| Compound | Functional | Remark | Thermodynamic energy threshold E_thr at 0 K [eV] |
|---|---|---|---|
| the gas-phase dissociative electron attachment e⁻ + GaO(OH) → GaO + OH⁻ | ωB97M-V//ωB97X-D3(BJ) | not checked against measurements | 1.95 |
| the gas-phase ion-pair formation e⁻ + BCl3(OMe2) → BCl3⁻ + Me2O⁺ + e⁻ | CCSD(T)//ωB97X-D3(BJ) | not checked against measurements | 10.00 |
| SiHI⁻ formation by electron attachment to gas-phase SiHFI with loss of a neutral fluorine atom | B2GP-PLYP-D3(BJ)//ωB97X-D3(BJ) | not checked against measurements | 3.62 |
| reaction TiF(g) + e⁻ → Ti⁺(g) + F⁻(g) + e⁻ | ωB97M-V//ωB97X-D3(BJ) | not checked against measurements; unsure, as CCSD(T) disagrees | 9.01 |
| gas-phase DEA reaction RuI(CO)3 + e⁻ → Ru(CO)3 + I⁻ | ωB97M-V//ωB97X-D3(BJ) | not checked against measurements | -0.35 |
| IrF2Cl⁻ formation by electron attachment to gas-phase IrF2Cl2 with loss of a neutral chlorine atom | B2GP-PLYP-D3(BJ)//ωB97X-D3(BJ) | not checked against measurements; a ground state's spin is unsure | -0.57 |
| gas-phase dissociative ionization e⁻ + ZnMeBr → ZnMe + Br⁺ + 2 e⁻ | ωB97M-V//ωB97X-D3(BJ) | not checked against measurements | 15.78 |
| gas-phase dissociative electron attachment e⁻ + ZrCp(NMe2)3 → Zr(NMe2)3 + Cp⁻ | ωB97M-V//ωB97X-D3(BJ) | not checked against measurements | 2.41 |
| gas-phase dissociative electron attachment e⁻ + SiMe2(iPr) → SiMe2 + iPr⁻ | ωB97M-V//ωB97X-D3(BJ) | not checked against measurements | 2.52 |
| gas-phase dissociative ionization e⁻ + RuCpCl → RuCp⁺ + Cl + 2 e⁻ | B2GP-PLYP-D3(BJ)//ωB97X-D3(BJ) | not checked against measurements | 10.61 |
| gas-phase dissociative ionization e⁻ + Rh(NMe2) → Rh⁺ + NMe2 + 2 e⁻ | CCSD(T)//ωB97X-D3(BJ) | not checked against measurements; an atom's spin-orbit lowering may be too small | 9.70 |
| gas-phase dissociative electron attachment e⁻ + AsCl2(NHtBu) → AsCl2⁻ + NHtBu | r²SCAN-D4//ωB97X-D3(BJ) | not checked against measurements; a ground state's spin is unsure | 1.01 |
| gas-phase ion-pair dissociation e⁻ + SiCl2(OH) → SiCl(OH)⁺ + Cl⁻ + e⁻ | B2GP-PLYP-D3(BJ)//ωB97X-D3(BJ) | not checked against measurements | 8.50 |
| PH3⁺ + AlCl + 2e⁻ fragmentation channel of gas-phase AlCl(PH3) under electron impact | B2GP-PLYP-D3(BJ)//ωB97X-D3(BJ) | not checked against measurements | 9.81 |
| gas-phase ion-pair formation e⁻ + ReO(NMe2) → ReO⁻ + NMe2⁺ + e⁻ | CCSD(T)//ωB97X-D3(BJ) | not checked against measurements; some of this molecule's thresholds have a large triples correction; a ground state's spin is unsure; the ion is taken intact, though it has a lower isomer | 11.30 |
| gas-phase DI channel e⁻ + TaHF → 2e⁻ + TaH⁺ + F | ωB97M-V//ωB97X-D3(BJ) | not checked against measurements; a ground state's spin is unsure | 13.59 |